Task: estimate the DFT-r2SCAN result for interstitial Ni in organosilicate glass (SiCOH) with a CH3/Si ratio of 2/3 (net charge +1, mean of the cells) (remark: the glass is a bond-switching model).
Answer: Q<sub>Bader</sub>(Ni) at the initial minimum of the migration path 0.75 e, initial-state total magnetic moment for migration 1 Bohr magnetons, nearest-neighbour distance of Ni in the initial state of migration 2.02 Å and E<sub>strain</sub> of the glass (initial state of migration) 0.68 eV